Simulation summary

When Ag1 Ga1 Pd1 Pt1 (space group I4/mmm) is calculated with AM05 (remark: doubtful: it includes the strain energy of another functional's geometry), the mixing energy relative to Pt2AgGa and Pd2AgGa in the P4/mmm structure is -10.75 meV atom⁻¹.